revPBE gives Pt3Ag (space group Pm-3m) (on the lattice of Pt3Sn) a density of states within about 0.2 eV of the Fermi energy of 0.991 states/eV per atom and an average Fermi velocity of 3.979 10⁵ m/s. LDA gives TaSbF (space group P3m1) a density of states within about 0.2 eV of the Fermi energy of 0.368 states/eV per atom and an average Fermi velocity of 5.918 10⁵ m/s. AM05 gives Cu$_2$FCl (space group P4/mmm) (at a pressure of 8 GPa) (remark: doubtful) a density of states within about 0.2 eV of the Fermi energy of 0.031 states/eV per atom. rev-vdW-DF2 predicts that HfZr$_3$Si$_4$ (space group Pm) has a density of states within about 0.2 eV of the Fermi energy of 0.247 states/eV per atom.